Calculated properties

Q: What does r2SCAN meta-GGA give for the 9 non-hydroxyl O atoms (those within 4 Å of the defect) at interstitial H (charge +1; as a hydroxyl; nearest metals Ga at 2.4 Å, In at 2.6 Å, Zn at 3.2 Å, Zn at 3.4 Å and Ga at 3.8 Å) in amorphous InGaZnO4 of low density (5.24 g/cm³) (remark: not checked against measurements; a learned potential made the glass; the structure isn't a minimum in HSE06; without the cell's charged background, about 0.2 eV higher per unit of positive charge)?
A: The mean initial-state O 1s core-level shift (CLS) in binding energy vs. the same atoms without the defect is 0.18 eV.